Computed values

We ran PET-OMAD-S (machine-learned potential) on SrPd2As2 (P4/nmm) and found that its ΔHf is -0.79 eV/atom.